Calculated properties

A Ga atom (with a share of the trapped electrons; neighbours O at 1.85, 1.86 and 1.93 Å; nearest metal Zn at 2.50 Å; 2.21 Å from the defect) at interstitial H (charge -1; as a hydroxyl; nearest metals Ga at 2.2 Å, Zn at 2.3 Å, Ga at 2.7 Å, Ga at 2.7 Å and In at 3.0 Å) in amorphous InGaZnO4 (a-InGaZnO4) was studied in HSE06 ΔSCF on r²SCAN geometries (remark: not checked against measurements; a learned potential made the glass; metals trap two of the electrons, and in HSE06 such forms are almost never as stable as charge +1; without the cell's charged background, about 0.2 eV higher per unit of positive charge), where its Ga 2p core-level binding energy shift relative to the Ga average in the defect-free film equals -0.38 eV.